First-principles data

- Pb3MgSnS5 (space group R3m): r2SCAN-L volume 24 Å³/atom
- Cs4TlCl5 (space group I4), +2.4% [100] uniaxial strain, lateral dimensions fixed: r2SCAN energy relative to the unstrained cell 2.025 meV/atom, uniaxial stress, positive in tension 0.630 GPa
- VSiC2 (space group Pmn21): PBEsol volume 11 Å³/atom
- B4As3P (space group P-43m): HSE06 calculated band gap 1.9 eV
- Y3BiO2S4 (space group Cm): SevenNet-0 (machine-learned potential) (remark: doubtful: the cell and its end members may not have kept one structure) energy of mixing from Bi2OS2 and Y2OS2 in the Ibam structure 15.56 meV/atom
- monoclinic Cu2GeS3 (space group Cc): MACE-MPA-0 (machine-learned potential) formation energy -0.3 eV/atom; vs observed: formation enthalpy -213.7 kJ/mol (298 K, EMF)
- Ta2NbW3 (space group Cmmm): PBEsol longitudinal speed of sound in a polycrystal 4.697 km/s, transverse speed of sound in a polycrystal 2.256 km/s, elastic Debye temperature 296.8 K
- RuIr3 (space group Pmmm): r2SCAN density of states within about 0.2 eV of the Fermi level 0.907 states/eV per atom, mean Fermi velocity 5.616 10⁵ m/s, Drude plasma energy (mean over directions) 9.783 eV, resistivity times mean free path, ρλ (mean over directions) 4.130 10⁻¹⁶ Ω m², energy relative to the I4/mmm structure 7.56 meV/atom
- Co2AlSi (space group Fm-3m): vdW-DF2 net magnetic moment 0.3 μB/atom
- In2CH2 (space group P-3m1): LDA formation energy 0.6 eV/atom
- Sr3Be3Sb2AsH3 (space group R3): HSE06 formation energy -0.7 eV/atom
- Pb3Si (space group Pmma): LDA density of states within about 0.2 eV of the Fermi level 0.189 states/eV per atom